Computed values

* Ba2CaBiO6 (space group Fm-3m, #225): r²SCAN magnitude of m_s(O) with SOC 0.17 μB, spin contribution to the total magnetic moment with SOC 1.00 μB per formula unit